First-principles data

[DFT (PBEsol)] trigonal ordered Ga0.25Al0.75N [P3m1], (0001) plane strained biaxially by -1%: strain normal to the (0001) plane = 0.543 %
[DFT (PBEsol)] rhombohedral Li2MgMnPd4 [R-3m], (0001) plane strained biaxially by -3.6%: strain normal to the (0001) plane = 2.901 %
[DFT (PBEsol)] MnCoGe [P63/mmc], -2% biaxial strain in the (0001) plane: strain normal to the (0001) plane = 1.073 %
[PBE+D3(BJ)] TiSn2S6 [P-3m1], +1.6% biaxial strain in the (0001) plane: strain normal to the (0001) plane = -1.183 %